Simulation summary

Formula & Symmetry & Case & Method & Bader charge on Y for defect charge state q = 0 [e] \\
\hline
Al3 In1 P4 & P-43m & yttrium incorporated on the indium sublattice, an ordered alloy & DFT-r2SCAN & 1.85 \\